Formula & Case & Theory & Remark & Result \\
\hline
wurtzite GaN doped with 16.7% B on the cation sites & (0001) layer biaxially strained by 0%, one quasi-random Ga₄₀B₈N₄₈ structure, one polar domain & DFT-LDA & not checked against measurements & elastic constant C11 409 GPa; elastic constant C12 147 GPa; elastic constant C13 119 GPa; elastic constant C33 305 GPa; elastic constant C44 111 GPa \\
ZrO₂ (polar orthorhombic, No. 29) doped with Ga and Nb on 6.25% and 6.25% of the cation sites respectively & zero stress, single Zr₂₈Ga₂Nb₂O₆₄ SQS, single domain, axis 1 ∥ long axis, axis 3 ∥ P (fluorite reference) & GGA-PBEsol & not checked against measurements & elastic constant C11 317 GPa; elastic constant C22 358 GPa; elastic constant C33 363 GPa; elastic constant C23 122 GPa; elastic constant C13 96 GPa; elastic constant C12 121 GPa \\
wurtzite AlN co-doped with Zn (8.33% of cation sites) and Zr (8.33% of cation sites) & (0001) layer biaxially strained by -2%, one quasi-random Al₄₀Zn₄Zr₄N₄₈ structure, one polar domain & DFT-LDA & not checked against measurements & elastic constant C11 377 GPa; elastic constant C12 172 GPa; elastic constant C13 128 GPa; elastic constant C33 364 GPa; elastic constant C44 88 GPa \\
polar orthorhombic (Pca21) ZrO2 with Ba on 3.12% of the cation sites and compensating vacancies on 1.56% of the O sites & (001) film at +2% biaxial strain, one quasi-random Zr31BaO63 cell, single domain, axis 1 the long one and 3 along the polarization as counted from fluorite & r2SCAN+rVV10 & not checked against measurements & elastic constant C11 235 GPa; elastic constant C22 326 GPa; elastic constant C33 325 GPa; elastic constant C23 99 GPa; elastic constant C13 66 GPa; elastic constant C12 64 GPa \\